Computed values

Compound; Symmetry; Functional; DOS at EF [per eV per atom]
Cu4Ni3Mn; #12; DFT-r2SCAN; 0.54
ZnPd2Ta; #123; DFT-r2SCAN; 0.46
BiBa6I5; #12; r2SCAN+rVV10; 0.54
Ba3PtGa3; C2/m; DFT-r2SCAN; 0.46